Simulation summary

Formula	Space group	Case	Theory	Remark	Result
zirconium titanium sulfide (ZrTiS6)	Pm, #6	-	r2SCAN+rVV10	-	mean on site force constant (Zr) 260 N/m; mean on site force constant (Ti) 188 N/m; mean on site force constant (S) 154 N/m
KGeH	P2_1/m, #11	evaluated at temperature T = 300 K	r2SCAN+rVV10	-	frequency below which heat is carried in 100 nm grains (50%) 55 cm-1; frequency below which heat is carried in 100 nm grains (90%) 112 cm-1
strontium palladium fluoride (SrPd4F12)	Im-3, #204	-	r²SCAN	has imaginary modes; without LO-TO splitting	top optical phonon 524 cm-1
calcium platinum nitride (Ca8PtN4)	F-43m, #216	-	r²SCAN	-	rms displacement along one axis at 0 K (Ca) 0.052 Å; rms displacement along one axis at 0 K (Pt) 0.045 Å; rms displacement along one axis at 0 K (N) 0.064 Å
indium aluminum antimonide (InAl4Sb5)	Imm2, #44	negative charge carriers (e⁻)	r2SCAN + spin-orbit coupling	-	Seebeck coefficient at 300 K (doping 1e+18 per cm³) -497 μV/K; Seebeck coefficient at 300 K (doping 1e+19 per cm³) -309 μV/K; Seebeck coefficient at 300 K (doping 1e+20 per cm³) -158 μV/K; Seebeck coefficient at 300 K (doping 1e+21 per cm³) -53 μV/K
yttrium zinc fluoride (YZnF5)	C2/c, #15	free holes	HSE06 + spin-orbit coupling	-	highest power factor over relaxation time (300 K) 19 ×10¹⁰ W/(m K² s); highest power factor over relaxation time (600 K) 33 ×10¹⁰ W/(m K² s); highest power factor over relaxation time (900 K) 40 ×10¹⁰ W/(m K² s)
MnGeTeO6	P-31c, #163	evaluated at temperature T = 300 K	r2SCAN+U	-	median speed (heat carriers along the worst direction) 2.1 km/s; median lifetime (heat carriers along the worst direction) 14 ps
niobium oxyphosphate	Pna2_1, #33	-	r²SCAN	signs depend on the cell's orientation	piezoelectric strain coefficient (d15) 0.0 pC/N; piezoelectric strain coefficient (d24) -0.6 pC/N; piezoelectric strain coefficient (d31) 0.8 pC/N; piezoelectric strain coefficient (d32) 3.4 pC/N; piezoelectric strain coefficient (d33) -1.7 pC/N
calcium aluminum niobium oxide (Ca2AlNbO6)	P2_1/c, #14	-	r²SCAN	-	highest phonon frequency 831 cm-1; mean phonon frequency 374 cm-1; Debye temperature of the mean phonon frequency 717 K; widest phonon gap 105 cm-1; zero point energy 69.5 meV/atom; isochoric specific heat at 298 K 0.635 J/(g K)
strontium aluminum silicide (SrAlSi)	P-6m2, #187	-	r²SCAN	-	thermal pressure at 300 K (a) 1.7 MPa/K; thermal pressure at 300 K (b) 1.7 MPa/K; thermal pressure at 300 K (c) 2.4 MPa/K
magnesium ruthenium oxide (MgRuO4)	P2_1/c, #14	-	r²SCAN	-	vibrational free energy (50 K) 72 meV/atom; vibrational free energy (100 K) 71 meV/atom; vibrational free energy (200 K) 65 meV/atom; vibrational free energy (298 K) 51 meV/atom; vibrational free energy (600 K) -25 meV/atom; vibrational free energy (1000 K) -181 meV/atom
Mg2GaSbN4	Pmn21	-	r²SCAN	-	highest phonon frequency 762 cm-1; highest longitudinal phonon frequency at gamma 762 cm-1; mean phonon frequency 411 cm-1; Debye temperature of the mean phonon frequency 789 K; widest phonon gap 66 cm-1; zero point energy 76.5 meV/atom